Simulation summary

1. amorphous InGaZnO4 of low density (4.75 g/cm³), Zn atom (bonded to 4 O; 2.53 Å from the defect) at interstitial H (charge -1; as a hydroxyl; nearest metals Ga at 2.4 Å, Ga at 2.5 Å, Zn at 2.5 Å, Zn at 3.2 Å and In at 3.4 Å): LAK on r2SCAN geometries (remark: such values missed their lab check; a learned potential made the glass; metals trap two of the electrons, and in HSE06 such forms are almost never as stable as charge +1; includes a lasting rearrangement of the glass) ⁶⁷Zn quadrupole coupling C_Q (eQV_zz/h) 23.8 MHz